{"formula": "triclinic C12H12CdN12", "sg": "P-1", "xc": "r2SCAN + SOC", "valence-band spin-splitting energy [meV]": 0.00, "linear spin-splitting coefficient for holes [eV Å]": 0.00, "spin-orbit-induced spin splitting in the conduction band [meV]": 0.00, "conduction band spin splitting parameter αc [eV Å]": 0.00}
{"formula": "rhombohedral InTi2(PO4)3", "sg": "R-3c", "xc": "r2SCAN + SOC", "valence-band spin-splitting energy [meV]": 0.00, "linear spin-splitting coefficient for holes [eV Å]": 0.00, "spin-orbit-induced spin splitting in the conduction band [meV]": 0.00, "conduction band spin splitting parameter αc [eV Å]": 0.00}
{"formula": "monoclinic Rb2LiPaTe4", "sg": "P2/m", "xc": "r2SCAN + SOC", "valence-band spin-splitting energy [meV]": 0.00, "linear spin-splitting coefficient for holes [eV Å]": 0.00, "spin-orbit-induced spin splitting in the conduction band [meV]": 0.00, "conduction band spin splitting parameter αc [eV Å]": 0.00}
{"formula": "NaGaSiS4", "sg": "Cmcm", "xc": "r2SCAN + SOC", "valence-band spin-splitting energy [meV]": 0.00, "linear spin-splitting coefficient for holes [eV Å]": 0.00, "spin-orbit-induced spin splitting in the conduction band [meV]": 0.00, "conduction band spin splitting parameter αc [eV Å]": 0.00}
{"formula": "rhombohedral K3Cu(CN)4", "sg": "R3c", "xc": "r2SCAN + SOC", "valence-band spin-splitting energy [meV]": 0.00, "spin-orbit-induced spin splitting in the conduction band [meV]": 0.00}
{"formula": "tetragonal Ag2GaSbSe4", "sg": "I-4", "xc": "r2SCAN + SOC", "valence-band spin-splitting energy [meV]": 72, "spin-orbit-induced spin splitting in the conduction band [meV]": 0.00, "conduction band spin splitting parameter αc [eV Å]": 0.15}
{"formula": "trigonal Rb2CuIrCl6", "sg": "P-3m1", "xc": "r2SCAN + SOC", "valence-band spin-splitting energy [meV]": 0.00, "linear spin-splitting coefficient for holes [eV Å]": 0.00, "spin-orbit-induced spin splitting in the conduction band [meV]": 0.00, "conduction band spin splitting parameter αc [eV Å]": 0.00}
{"formula": "Ba3SrTe4", "sg": "Cmmm", "xc": "r2SCAN + SOC", "valence-band spin-splitting energy [meV]": 0.00, "linear spin-splitting coefficient for holes [eV Å]": 0.00, "spin-orbit-induced spin splitting in the conduction band [meV]": 0.00, "conduction band spin splitting parameter αc [eV Å]": 0.00}
{"formula": "monoclinic NaSrPS4", "sg": "P2_1/m", "xc": "r2SCAN + SOC", "valence-band spin-splitting energy [meV]": 0.00, "linear spin-splitting coefficient for holes [eV Å]": 0.00, "spin-orbit-induced spin splitting in the conduction band [meV]": 0.00, "conduction band spin splitting parameter αc [eV Å]": 0.00}
{"formula": "CsPd2Te3", "sg": "P-3m1", "xc": "r2SCAN + SOC", "valence-band spin-splitting energy [meV]": 0.00, "linear spin-splitting coefficient for holes [eV Å]": 0.00, "spin-orbit-induced spin splitting in the conduction band [meV]": 0.00, "conduction band spin splitting parameter αc [eV Å]": 0.00}
{"formula": "Sr2PdH4", "sg": "Pnma", "xc": "r2SCAN + SOC", "valence-band spin-splitting energy [meV]": 0.00, "linear spin-splitting coefficient for holes [eV Å]": 0.00, "spin-orbit-induced spin splitting in the conduction band [meV]": 0.00, "conduction band spin splitting parameter αc [eV Å]": 0.00}
{"formula": "triclinic C32H26O2", "sg": "P-1", "xc": "r2SCAN + SOC", "valence-band spin-splitting energy [meV]": 0.00, "linear spin-splitting coefficient for holes [eV Å]": 0.00, "spin-orbit-induced spin splitting in the conduction band [meV]": 0.00, "conduction band spin splitting parameter αc [eV Å]": 0.00}